TlGaCl3F3 (P1) / r²SCAN / formation enthalpy -1.69 eV per atom
RuRh4Ti5 (P4/mmm) / optB88-vdW / formation enthalpy -0.75 eV per atom
VTa5 (P4/mmm) / HSE / formation enthalpy 0.01 eV per atom
dihafnium nitride (I4_1/amd) / LDA (remark: doubtful: it includes the strain energy of another functional's geometry) / formation enthalpy -1.52 eV per atom
Sn2V2ZrHf (Cmcm) / r²SCAN+D3(BJ)-ATM+SOC / formation enthalpy -0.30 eV per atom
CaBaLi2As2 (P-3m1) / GGA-PBEsol / formation enthalpy -1.04 eV per atom
TaAu (P4/nmm), 2 + 2 superlattice / SCAN / formation enthalpy -0.19 eV per atom
Ti4Ru3Be (Im-3m) / GGA-PBEsol / formation enthalpy -0.58 eV per atom